Simulation summary

r2SCAN molecular dynamics predicts that the recoil ejection of MoBr2 from the surface of initially clean Mo(110) with 7.2 Br atoms added per nm² (MoBr₂ with its shared ligands kicked outward normal to the surface, its Mo bonded to 10 surface Mo atoms and its Br atoms making 4 bonds to surface Mo, Mo 2.08 Å under the uppermost atom, 0.84 nm², 0 K, one run at 9.642 eV recoil) has a magnetic moment summed over the atomic spheres of the MoBr₂ at 244.53 fs of 3.30 μB and a magnetic moment summed over the atomic spheres of the MoBr₂ at 328.53 fs of 3.42 μB.